Simulation summary

- cubic MgCoAl$_{4}$O$_{8}$ in F$\bar{4}$3m, No. 216: B1WC largest spin moment on one atom 2.634 μB